Computed values

Task: estimate the DFT (LDA) result for ZnScInO4 in R3m (+1% equibiaxial strain in (0001)).
Answer: E_strain 2.357 meV per atom and ⟨σ_∥⟩ (tension positive) 3.261 GPa

Task: estimate the DFT-r2SCAN result for ZnMgSiO4 in C2/m (uniaxial strain ∥ [010]: -1%).
Answer: E_strain 0.376 meV per atom and uniaxial tensile stress (negative in compression) -1.080 GPa

Task: estimate the DFT (LDA) result for Cd6S3Se2Te in P31m (uniaxial strain ∥ [1-100]: +3%).
Answer: E_strain 3.412 meV per atom and uniaxial tensile stress (negative in compression) 1.360 GPa

Task: estimate the DFT-PBEsol result for SiO2 in Ima2 ((001) in-plane biaxial strain of +1.6%, no out-of-plane cell relaxation).
Answer: E_strain 2.695 meV per atom and ⟨σ_∥⟩ (tension positive) 1.912 GPa